AlInNSb (No. 8), -2% biaxial strain in the (010) plane
functional: PBEsol
remark: doubtful
density of states within about 0.2 eV of the Fermi level: 0.231 states/eV per atom
energy relative to the unstrained cell: 4.362 meV/atom